Relaxed structures from a DFT study of In on Al's site at the Al core of the 90° Shockley partial in AlAs (F-43m)

They can include metastable forms and reference structures, such as a clean host or a free molecule. Learned potentials proposed many of the starting structures, and made any amorphous part.

The defect in the dipole's cell (Al287As288In, charge -2), relaxed in r2SCAN:
576
Lattice="19.6482 -19.728 0.0167 22.0094 19.728 -0.0284 0 0 16.0645" pbc="T T T"
As 22.628 -13.559 0.009
Al 18 -12.735 0.008
Al 24.914 -12.684 0.007
As 10.982 -10.282 0.015
As 17.975 -10.271 0.009
As 24.892 -10.238 0.009
Al 20.298 -9.449 0.009
Al 27.205 -9.441 0.002
As 20.337 -6.988 0.013
As 27.226 -6.994 0.014
Al 15.713 -6.154 0.004
Al 22.658 -6.155 0.011
Al 29.535 -6.201 0.029
Al 8.612 -6.136 0.017
As 29.587 -3.754 0.035
As 8.522 -3.682 0.023
As 15.848 -3.696 0.003
As 22.781 -3.698 0.016
Al 3.812 -2.86 0.001
Al 18.211 -2.874 0.01
Al 25.103 -2.856 0.003
As 18.58 -0.432 0.006
As 25.428 -0.41 0.009
Al 1.094 0.417 0.011
Al 20.899 0.42 -0.003
As 28.19 2.835 0.01
As 35.471 2.835 0.005
As 21.194 2.873 0.007
As 14.404 3.017 -0.006
Al 23.528 3.707 0.006
Al 16.69 3.755 0.008
As 30.639 6.083 0.022
As 16.755 6.196 0.011
As 23.634 6.17 0.005
Al 32.973 6.947 -0.011
Al 19.052 7.002 0.004
Al 25.966 6.986 0.008
As 12.151 9.432 -0.01
As 19.066 9.453 0.002
As 25.997 9.452 -0.001
Al 14.455 10.226 0.022
Al 21.366 10.283 -0.005
Al 28.327 10.273 0.004
As 21.321 12.742 -0.016
As 28.298 12.74 -0.012
Al 16.718 13.49 -0.01
Al 23.627 13.568 -0.017
Al 18.883 16.828 -0.025
As 3.428 -0.413 0.072
Al 7.922 0.406 0.057
Al 30.594 3.579 0.059
As 14.428 12.668 0.052
Al 31.898 -3.027 0.186
Al 13.978 0.618 0.265
As 32.404 -0.619 0.654
Al 11.66 0.609 1.391
As 34.718 -0.613 1.73
As 12.26 -3.582 1.868
As 10.967 2.936 1.934
As 16.977 -16.842 2.006
Al 19.286 -16.013 2.014
As 19.17 -13.555 2.015
As 26.061 -13.52 1.994
Al 14.467 -12.77 2.014
Al 21.481 -12.734 2.016
As 14.47 -10.284 2.013
As 21.448 -10.274 2.016
As 28.334 -10.271 2.004
Al 16.807 -9.452 2.018
Al 30.65 -9.517 2.015
Al 9.826 -9.411 2.028
Al 23.754 -9.438 2.02
As 30.641 -7.089 2.02
As 16.851 -6.982 2.026
As 23.785 -6.984 2.02
As 9.842 -6.917 2.022
Al 19.19 -6.163 2.023
Al 26.097 -6.172 2.017
Al 12.191 -6.068 1.956
As 5.032 -3.667 2.018
As 19.322 -3.701 2.033
As 26.186 -3.715 2.016
Al 35.14 -3.034 1.991
Al 21.662 -2.861 2.022
Al 28.497 -2.917 2.026
Al 14.703 -2.82 1.995
As 28.762 -0.458 1.96
As 21.97 -0.409 2.03
Al 4.646 0.424 2.05
Al 17.545 0.404 2.045
Al 24.306 0.436 1.998
Al 39.35 0.434 1.975
As 4.225 2.872 1.997
As 17.767 2.864 2.016
As 24.674 2.884 2.02
Al 34.179 3.575 2
Al 20.071 3.701 2.02
Al 27.047 3.684 2.017
Al 6.487 3.76 1.961
Al 13.234 3.8 1.98
As 34.138 6.077 1.994
As 13.293 6.235 2.011
As 20.178 6.162 2.014
As 27.131 6.156 2.02
Al 29.483 6.948 2.032
Al 8.71 7.019 1.965
Al 15.604 6.986 2.017
Al 22.488 6.998 2.013
As 15.612 9.428 2.024
As 29.512 9.44 2.012
As 22.521 9.461 2.006
Al 17.907 10.251 2.012
Al 24.838 10.291 2.005
As 17.87 12.701 2.005
As 24.81 12.756 1.995
Al 20.157 13.545 1.996
Al 27.131 13.595 1.997
As 20.046 16.001 1.979
Al 22.328 16.847 1.978
As 22.01 19.302 1.991
Al 32.934 -6.307 2.104
Al 7.358 -2.79 2.058
As 15.269 -0.425 2.076
As 31.745 2.764 2.119
As 32.889 -3.878 2.221
As 7.03 -0.34 2.194
Al 31.022 0.387 2.401
As 11.797 -0.391 3.699
Al 35.738 0.409 3.826
Al 11.201 -2.764 3.936
As 38.125 -0.423 3.902
Al 27.693 0.407 3.944
As 20.442 -16.849 4.021
Al 22.742 -16.022 4.026
As 15.672 -13.568 4.018
As 22.627 -13.565 4.023
Al 17.998 -12.742 4.021
Al 24.924 -12.737 4.018
As 10.989 -10.281 4.03
As 17.976 -10.278 4.022
As 24.881 -10.286 4.022
Al 20.298 -9.454 4.024
Al 27.186 -9.487 4.017
Al 13.312 -9.407 4.014
As 27.182 -7.051 4.025
As 20.34 -6.994 4.026
As 13.336 -6.915 3.998
Al 29.499 -6.334 4.027
Al 22.657 -6.156 4.025
Al 15.696 -6.126 4.033
Al 8.684 -6.012 4.031
As 29.48 -3.919 4.016
As 36.285 -3.774 4.018
As 15.798 -3.659 4.048
As 22.781 -3.699 4.028
As 8.714 -3.495 4.037
Al 3.795 -2.872 4.019
Al 18.183 -2.856 4.04
Al 25.102 -2.872 4.022
As 3.451 -0.419 4.015
As 25.381 -0.416 4.016
Al 1.134 0.425 4
As 28.201 2.84 4.046
As 14.321 2.864 3.975
As 21.2 2.877 4.031
As 35.448 2.855 3.984
As 7.561 3.019 3.998
Al 16.623 3.681 4.015
Al 23.53 3.716 4.026
Al 37.787 3.696 3.976
Al 9.861 3.791 3.961
As 16.722 6.138 4.021
As 9.854 6.235 3.968
As 23.643 6.181 4.022
Al 12.153 7.019 4.016
Al 19.025 6.968 4.021
Al 25.975 7.006 4.021
Al 32.983 6.953 4.009
As 19.055 9.424 4.015
As 12.147 9.453 4.023
As 26.019 9.48 4.013
Al 14.465 10.202 4.039
Al 21.355 10.266 4.014
Al 28.352 10.319 4.011
As 21.318 12.725 4.003
As 28.359 12.809 4.001
Al 16.721 13.5 4.016
Al 23.622 13.557 4.001
As 23.503 16.015 3.988
Al 18.879 16.851 3.969
As 18.557 -0.413 4.104
Al 14.094 0.39 4.054
Al 20.892 0.424 4.064
Al 30.617 3.614 4.119
As 30.641 6.104 4.065
As 14.451 12.633 4.067
Al 31.7 -3.052 4.219
Al 8.051 0.621 4.273
As 31.176 -0.633 4.727
Al 10.366 0.606 5.401
As 28.897 -0.611 5.818
As 34.839 -0.482 5.859
Al 39.295 0.417 5.926
As 10.976 2.941 5.947
As 16.952 -16.853 6.016
Al 19.271 -16.027 6.026
As 19.16 -13.565 6.031
As 26.058 -13.518 6.042
Al 14.507 -12.728 6.028
Al 21.473 -12.742 6.032
As 14.489 -10.254 6.019
As 21.44 -10.282 6.034
As 28.335 -10.271 6.027
Al 9.828 -9.409 6.037
Al 16.823 -9.442 6.031
Al 23.747 -9.448 6.026
As 16.868 -6.979 6.028
As 23.773 -6.995 6.034
As 9.841 -6.916 6.034
Al 19.204 -6.16 6.035
Al 26.087 -6.202 6.036
Al 12.188 -6.065 6.026
As 26.159 -3.753 6.038
As 5.006 -3.702 6.021
As 19.341 -3.703 6.036
As 12.248 -3.576 6.031
Al 28.474 -3.031 6.02
Al 21.682 -2.863 6.043
Al 35.126 -2.946 6.005
Al 7.32 -2.812 6.025
Al 24.353 0.44 6.043
As 4.214 2.878 6.026
As 17.74 2.864 6.034
As 24.674 2.891 6.037
Al 13.264 3.73 5.992
Al 20.057 3.693 6.035
Al 27.032 3.701 6.032
Al 34.27 3.687 6.029
Al 6.486 3.761 6.032
As 13.286 6.181 6.012
As 20.169 6.156 6.032
As 27.128 6.17 6.032
As 34.193 6.157 6.015
Al 8.712 7.013 5.989
Al 15.594 6.961 6.03
Al 22.483 6.99 6.03
Al 29.471 6.986 6.048
As 15.613 9.402 6.039
As 22.516 9.452 6.024
As 29.507 9.466 6.025
Al 17.907 10.236 6.022
Al 24.834 10.277 6.022
As 17.878 12.684 6.012
As 24.799 12.739 6.011
Al 20.157 13.552 6.006
Al 27.119 13.569 6.006
As 20.039 16.014 5.982
Al 22.324 16.856 5.99
As 22.001 19.315 5.963
Al 30.646 -9.497 6.05
As 30.638 -7.063 6.058
Al 32.945 -6.307 6.083
As 32.913 -3.874 6.137
Al 14.663 -2.796 6.075
As 6.747 -0.413 6.081
As 22.033 -0.416 6.052
Al 4.475 0.416 6.061
Al 17.374 0.416 6.099
As 31.94 2.83 6.129
As 14.988 -0.349 6.204
Al 32.612 0.438 6.369
As 10.223 -0.402 7.703
Al 35.957 0.383 7.846
Al 10.833 -2.786 7.942
As 20.424 -16.853 8.039
Al 22.723 -16.021 8.044
As 15.675 -13.563 8.039
As 22.626 -13.558 8.041
Al 18 -12.737 8.044
Al 24.913 -12.683 8.03
As 10.988 -10.267 8.05
As 17.977 -10.271 8.043
As 24.892 -10.236 8.036
Al 13.323 -9.431 8.033
Al 20.301 -9.448 8.045
Al 27.206 -9.441 8.034
As 13.367 -6.955 8.013
As 20.344 -6.985 8.048
As 27.228 -6.991 8.046
Al 22.666 -6.152 8.049
Al 8.61 -6.135 8.044
Al 15.719 -6.149 8.04
As 36.283 -3.8 7.994
As 8.518 -3.68 8.041
As 15.855 -3.692 8.039
Al 3.805 -2.866 8.038
Al 18.219 -2.869 8.05
As 18.597 -0.428 8.044
As 25.567 -0.413 7.985
As 38.27 -0.435 7.965
Al 1.081 0.415 8.039
Al 7.921 0.4 8.041
Al 20.921 0.42 8.05
Al 27.958 0.415 7.987
As 35.466 2.824 8.02
As 7.624 2.88 8.011
As 21.198 2.875 8.044
As 28.242 2.863 8.013
As 14.4 3.016 8.027
Al 23.531 3.708 8.049
Al 37.786 3.697 8.011
Al 9.878 3.771 7.962
Al 16.685 3.757 8.043
As 30.647 6.127 8.046
As 9.848 6.215 7.994
As 16.752 6.198 8.045
As 23.636 6.17 8.042
Al 12.154 6.991 8.021
Al 19.048 7.005 8.04
Al 25.969 6.982 8.047
Al 32.987 6.967 8.029
As 12.147 9.43 8.034
As 25.998 9.449 8.034
As 19.063 9.456 8.038
Al 14.461 10.196 8.045
Al 21.363 10.285 8.03
Al 28.326 10.274 8.039
As 21.318 12.744 8.02
As 28.297 12.741 8.022
Al 16.72 13.484 8.012
Al 23.624 13.568 8.018
As 23.505 16.026 8.004
Al 18.882 16.83 7.993
Al 29.541 -6.202 8.064
As 22.804 -3.69 8.052
As 29.602 -3.744 8.061
Al 25.135 -2.859 8.054
As 3.415 -0.419 8.089
Al 30.636 3.643 8.094
As 14.443 12.628 8.063
Al 31.929 -3.028 8.196
Al 13.973 0.617 8.299
As 32.481 -0.622 8.583
Al 11.652 0.614 9.416
As 34.779 -0.625 9.723
As 12.256 -3.576 9.897
As 16.963 -16.851 10.042
Al 19.274 -16.021 10.05
As 19.168 -13.56 10.05
As 26.055 -13.502 10.018
Al 14.47 -12.771 10.05
As 14.475 -10.283 10.046
As 21.453 -10.273 10.05
As 28.331 -10.263 10.04
Al 12.189 -6.063 9.988
Al 35.138 -3.051 10.014
Al 14.703 -2.818 10.027
Al 24.436 0.417 10.036
Al 39.297 0.418 10.015
As 4.223 2.875 10.029
As 10.964 2.939 9.967
As 17.768 2.869 10.049
As 24.702 2.875 10.044
Al 34.17 3.567 10.033
Al 6.48 3.779 9.985
Al 13.231 3.799 10.014
As 27.144 6.14 10.047
As 34.147 6.075 10.024
As 13.293 6.235 10.046
As 20.177 6.165 10.048
Al 8.708 7.026 9.999
Al 22.488 6.997 10.049
As 29.514 9.443 10.046
As 22.517 9.46 10.04
Al 17.902 10.259 10.046
Al 24.835 10.284 10.04
As 17.86 12.711 10.041
As 24.801 12.748 10.029
Al 20.147 13.554 10.028
Al 27.121 13.58 10.033
As 20.028 16.01 10.013
Al 22.313 16.851 10.011
As 21.98 19.305 10.017
Al 21.48 -12.734 10.05
Al 16.811 -9.45 10.053
Al 30.641 -9.497 10.055
Al 9.827 -9.407 10.065
Al 23.76 -9.433 10.053
As 30.63 -7.067 10.069
As 16.859 -6.979 10.06
As 23.8 -6.977 10.055
As 9.839 -6.91 10.054
Al 32.945 -6.35 10.103
Al 19.2 -6.158 10.058
Al 26.112 -6.155 10.057
As 5.015 -3.688 10.053
As 19.343 -3.695 10.066
As 26.227 -3.699 10.061
Al 21.691 -2.855 10.062
Al 28.549 -2.895 10.085
Al 7.339 -2.818 10.071
As 6.954 -0.389 10.116
As 15.282 -0.424 10.096
As 22.059 -0.407 10.052
As 28.862 -0.443 10.056
Al 4.608 0.423 10.071
Al 17.554 0.409 10.074
As 31.749 2.8 10.12
Al 20.072 3.706 10.054
Al 27.076 3.661 10.063
Al 15.603 6.989 10.052
Al 29.49 6.952 10.074
As 15.61 9.43 10.063
As 32.916 -3.951 10.186
Al 31.151 0.391 10.339
As 11.835 -0.402 11.729
Al 35.605 0.337 11.915
Al 13.312 -9.409 12.046
As 13.336 -6.915 12.027
Al 11.195 -2.769 11.969
As 38.076 -0.418 11.955
Al 1.117 0.419 12.032
As 35.411 2.811 12.022
As 14.326 2.865 12.006
As 7.553 3.105 12.023
Al 16.624 3.688 12.048
Al 37.75 3.664 12.013
Al 9.858 3.818 11.984
As 23.65 6.172 12.049
As 9.864 6.258 12.002
Al 32.986 6.943 12.044
Al 12.16 7.038 12.047
Al 25.983 6.994 12.05
As 19.05 9.431 12.049
As 26.021 9.47 12.042
Al 21.351 10.27 12.046
Al 28.354 10.312 12.047
As 21.308 12.73 12.036
As 28.357 12.8 12.034
Al 23.613 13.557 12.033
As 23.49 16.016 12.02
Al 18.86 16.87 12.008
As 20.439 -16.851 12.054
Al 22.74 -16.019 12.059
As 15.662 -13.59 12.052
As 22.632 -13.56 12.057
Al 17.988 -12.752 12.055
Al 24.929 -12.721 12.052
As 10.99 -10.286 12.063
As 17.976 -10.285 12.055
As 24.895 -10.266 12.056
Al 20.3 -9.455 12.058
Al 27.199 -9.45 12.053
As 20.351 -6.992 12.06
As 27.215 -7.005 12.064
Al 29.521 -6.215 12.077
Al 15.696 -6.126 12.064
Al 22.671 -6.149 12.062
Al 8.679 -6.008 12.063
As 29.559 -3.784 12.102
As 36.265 -3.758 12.066
As 15.802 -3.658 12.076
As 22.814 -3.693 12.064
As 8.7 -3.487 12.068
Al 3.785 -2.878 12.052
Al 18.188 -2.854 12.065
Al 25.145 -2.854 12.081
As 32.284 -0.621 12.139
As 3.442 -0.423 12.051
As 18.577 -0.412 12.122
As 25.507 -0.411 12.071
Al 14.124 0.389 12.077
Al 20.921 0.419 12.072
As 28.219 2.831 12.09
As 21.21 2.875 12.055
Al 23.546 3.704 12.054
As 16.722 6.146 12.057
As 30.649 6.094 12.098
Al 19.025 6.974 12.053
As 12.15 9.47 12.054
Al 14.466 10.221 12.078
As 14.442 12.649 12.107
Al 16.708 13.519 12.053
Al 31.838 -2.96 12.161
Al 27.89 0.358 12.183
Al 30.619 3.596 12.156
In 8.187 0.551 12.273
Al 10.524 0.607 13.508
As 14.482 -10.269 14.049
As 4.994 -3.721 14.05
Al 39.279 0.407 13.959
As 10.983 2.971 13.976
Al 13.278 3.742 14.023
As 13.293 6.191 14.04
Al 8.712 7.025 14.02
Al 24.832 10.27 14.049
As 17.87 12.694 14.048
As 24.792 12.731 14.039
Al 20.15 13.559 14.04
Al 27.111 13.557 14.035
As 20.03 16.019 14.017
Al 22.316 16.859 14.026
As 21.997 19.317 14.007
As 16.944 -16.859 14.051
Al 19.263 -16.03 14.058
As 19.162 -13.566 14.064
As 26.057 -13.502 14.081
Al 14.49 -12.748 14.058
Al 21.476 -12.739 14.065
As 21.449 -10.277 14.066
As 28.339 -10.259 14.059
Al 30.646 -9.473 14.077
Al 9.826 -9.412 14.068
Al 16.817 -9.45 14.06
Al 23.756 -9.435 14.061
As 16.864 -6.985 14.058
As 23.796 -6.979 14.07
As 30.641 -7.039 14.087
As 9.837 -6.916 14.066
Al 32.94 -6.261 14.125
Al 19.201 -6.163 14.063
Al 26.109 -6.154 14.072
Al 12.186 -6.07 14.057
As 19.338 -3.706 14.061
As 26.231 -3.706 14.087
As 12.248 -3.58 14.061
Al 21.68 -2.865 14.064
Al 35.122 -2.906 14.071
Al 7.305 -2.834 14.078
Al 14.663 -2.796 14.102
Al 28.53 -2.806 14.096
As 29.123 -0.453 14.119
As 34.861 -0.457 14.067
As 22.029 -0.419 14.069
Al 4.472 0.413 14.1
Al 17.382 0.416 14.118
Al 24.356 0.425 14.056
As 4.217 2.877 14.056
As 17.744 2.863 14.061
As 24.68 2.882 14.067
Al 34.227 3.63 14.065
Al 20.062 3.691 14.058
Al 27.043 3.697 14.073
Al 6.481 3.778 14.065
As 34.179 6.117 14.05
As 20.171 6.154 14.059
As 27.129 6.167 14.065
Al 15.597 6.977 14.067
Al 22.486 6.985 14.055
Al 29.477 6.968 14.084
As 15.609 9.42 14.081
As 22.514 9.447 14.051
As 29.509 9.454 14.061
Al 17.906 10.246 14.057
As 32.904 -3.834 14.178
As 6.709 -0.468 14.23
As 14.997 -0.35 14.234
As 31.896 2.759 14.167
Al 32.433 0.313 14.325
As 10.224 -0.412 15.756
Al 27.792 0.37 15.943
As 13.363 -6.963 16.043
As 36.282 -3.798 16.045
Al 10.841 -2.799 15.977
As 38.301 -0.436 16.032
Al 36.003 0.404 15.975
As 7.626 2.883 16.039
Al 37.785 3.707 16.044
Al 9.879 3.776 16.001
As 9.852 6.219 16.021
Al 12.159 6.994 16.048
As 23.512 16.027 16.033
As 20.427 -16.852 16.069
Al 22.727 -16.023 16.074
As 15.675 -13.557 16.07
Al 13.316 -9.441 16.061
